DFT results

* an O vacancy near the interface of Al2O3 on In0.5Ga0.5As(110), 0.3 Å into the amorphous Al2O3 from interface 1, the upper (110) face of In0.5Ga0.5As against Al2O3: r²SCAN (remark: one site in one model; shallow levels aren't counted; includes a wider rearrangement of the stack) stable charge across the gap of In0.5Ga0.5As 0.00 e